- Sc3MnGe3 [Pnma]: GGA-PBE largest single-site spin moment (m_max) 2.640 Bohr magnetons
- Ca2ZrSnO6 [I4/m]: rigid-ion Morse (force field) (remark: without LO-TO splitting) ω_max(Γ) 929 cm^-1